{"formula": "3C-SiC", "sg": "F-43m", "case": "(110) surface, 9.2 Å film, hydrogen-capped", "xc": "GGA-PBE", "remark": "doubtful: it includes the strain energy of another functional's geometry", "surface energy relative to the bulk and H2 molecules [J/m²]": -0.074}
{"formula": "Ge2Si", "sg": "P3m1, No. 156", "case": "(11-20) facet, H-capped slab of thickness 7.9 Å", "xc": "r2SCAN meta-GGA", "remark": "doubtful: it includes the strain energy of another functional's geometry", "surface energy relative to the bulk and H2 molecules [J/m²]": 0.269}
{"formula": "Si-III", "case": "(110) facet, H-capped slab of thickness 14.1 Å", "xc": "GGA-PBE", "surface energy relative to the bulk and H2 molecules [J/m²]": 0.099}
{"formula": "Si3Ge", "sg": "Cc", "case": "(010) surface, 6.7 Å film, hydrogen-capped", "xc": "GGA-PBEsol", "surface energy relative to the bulk and H2 molecules [J/m²]": 0.182}